Calculations on an O atom (bonded to 2 In and 2 Ga; to 1 In, 2 Ga and 1 Zn without the defect; 3.00 Å from the defect) at an O vacancy (charge 0; the missing O was bonded to 1 In and 2 Ga; nearest metals In at 1.2 Å, Ga at 1.6 Å, Ga at 3.2 Å, Ga at 3.3 Å and Ga at 3.4 Å) in amorphous 1:4:1 indium-gallium-zinc oxide with r2SCAN meta-GGA (remark: such values missed their lab check; a learned potential made the glass; includes a lasting rearrangement of the glass) yield a quadrupole coupling C_Q of ¹⁷O of -4.65 MHz and a field-gradient asymmetry η of 0.83.